Calculated properties

Cu2In2TiS4 [P42/mcm] by r²SCAN+rVV10 => density ρ 4.60 g/cm^3, energy relative to the most stable decomposition products 127 meV/atom, cohesive energy (E_coh) 4.14 eV atom⁻¹
6H-GaP by r²SCANh => electronic dielectric constant 8.87, wavenumber of the lowest optical phonon at the Γ point 53 cm⁻¹, highest phonon frequency at Γ with the non-analytical term correction 403 cm⁻¹; vs expt.: GaP (F-43m): electronic permittivity 9.075 (single crystal)
V₂WC₃ [P6₃/mmc, #194] by PBEsol => density ρ 9.51 g/cm^3, energy relative to the most stable decomposition products 40 meV/atom, electronic DOS g(EF) 0.24 per eV per atom
Na₆BP(PO₄)₂ [Imm2, #44] by HSE06 => calculated Eg 1.30 eV
ordered In₀.₇₅Al₀.₂₅As [P-43m, #215] by r²SCAN+rVV10 => ΔEf -0.41 eV atom⁻¹
ordered Mg₀.₈Cd₀.₂Se₀.₁S₀.₉ [P3m1, #156] by r2SCAN => ΔEf -1.47 eV atom⁻¹
Si10C9 [C222], carriers: holes by HSE06 => HSE06 hole effective mass along the lightest direction 0.30 m0, assured hole density-of-states effective mass (HSE06) 1.45 m0, HSE06 hole complexity factor 2.4, assured p-type complexity factor at the HSE06 level 2.4, minimum vertical separation between the two highest valence bands near the VBM (HSE06) 1.09 eV
Zr₆PtPb [F4₁32, #210] by r2SCAN => density ρ 9.17 g/cm^3, cohesive energy (E_coh) 5.79 eV atom⁻¹, electronic DOS g(EF) 0.836 per eV per atom
HfNb₃O₆ [R-3, #148] by r2SCAN => magnetic moment per atom 0.00 μB/atom
NdAg₃As [P2₁/m, #11], treated as non-magnetic by r2SCAN => average volume per atom 21.1 Å3/atom
LaSnSbO₆ [P312, #149] by r2SCAN => magnetic moment per atom 0.00 μB/atom
TeSe₂O₆ [Pa-3, #205], gap: G0W0 by the Bethe-Salpeter equation (on r²SCAN's bands, from G0W0's gap) => calculated energy of the lowest optically active exciton (with Eg from G0W0) 3.48 eV
La₆Al₁₄Sn₁₈Ge₂Sb₁₉ [P-3m1, #164] by r2SCAN => average volume per atom 31.9 Å3/atom
LaMgIO₆ [P-31c, #163] by HSE06 => magnetic moment per atom 0.00 μB/atom
Tl₂Sr₂Pb₂Mg₃Ge₄Se₁₆ [I-42d, #122], temperature: 300 by r2SCAN => κL,c(300 K) from DFT (r2SCAN) + phonon BTE 0.33 W/m-K
rutile (TiO₂) by an independent-particle absorption spectrum (r²SCAN, shifted to HSE06's gap) => calculated absorption onset relative to the band gap 0.51 eV, optical anisotropy Δn (589 nm) 0.201, RI at 589 nm 2.57; vs expt.: size of the birefringence 0.287 (rutile, at 589 nm), refractive index 2.76 (rutile, powder)
MgFeGe(PO₄)₃ [R3c, #161], temperature: 300 by HSE06 => τ_4ph⁻¹/τ_tot⁻¹ for heat-carrying phonons at T = 300 K (HSE06, Boltzmann equation) 14.9 %, phonon MFP at 50% of cumulative κL at 300 K from the HSE06 Boltzmann transport equation 43.9 nm
ScHfIrPtSb₂ [R3m, #160] by r²SCAN+rVV10 => density ρ 11.33 g/cm^3, energy relative to the most stable decomposition products 13 meV/atom, cohesive energy (E_coh) 6.18 eV atom⁻¹
Co₁₇Al₁₅ (210) surface [P4/mmm, #123] by r2SCAN => E_surf 2.56 J m-2
NaGeB₆ [Cmce, #64] by MPB, on r²SCAN with the gap of HSE06 => minimum wavelength for anomalous GVD in a waveguide 555 nm
ordered Mg₀.₅Hg₀.₅Se₀.₅S₀.₅ [R3m, #160] by r²SCAN+rVV10 => shear modulus G 15 GPa, Young's modulus E 42 GPa
MnGe(BO₃)₂ [R-3, #148] by r²SCAN+U => calculated Eg^dir 4.00 eV, calculated band gap with SOC 4.00 eV
ordered NaCuSe₀.₅S₀.₅ [Pmmn, #59] by r²SCAN+rVV10 => average volume per atom 18.4 Å3/atom
Hf2Zr5Ti2O9 [P31m] by r²SCAN+U => average volume per atom 12.3 Å3/atom